Computed values

1. Si/Ti-terminated (131) surface of C54-structured TiSi<sub>2</sub> containing one Ag-on-Si point defect at a depth of 4.6 Å, axes a < b < c: rev-vdW-DF2 z(Ag) − z(top atoms of clean surface) -4.51 Å, Ag displacement from the ideal lattice site 0.08 Å, distance from the silver atom to its nearest silicon neighbor 2.59 Å, distance from the silver atom to its nearest titanium neighbor 2.65 Å, Bader charge of the silver atom -0.62 e, Δr<sub>max</sub> (host atoms) 0.18 Å